compound; space group; functional; formation enthalpy [eV per atom]; observed
Al3GaRh4; P4/mmm, no. 123; MACE-MPA-0 (machine-learned potential); -1.0; -
α-ZrSi; Pnma; WC; -1.0; formation enthalpy -35.3 kcal/mol (B27, 298 K)
AgRu2W; Ama2, no. 40; HSE06; 0.4; -
Co3MoRu3Ti; P4mm, no. 99; mBEEF; -0.1; -